[r2SCAN, with a core hole] orthorhombic BaY₄Ga₅ (#63), element: Y: mean Y 3d5/2 BE (with core hole) = 155.85 eV, range of Y 3d5/2 core-level binding energies across sites = 0.08 eV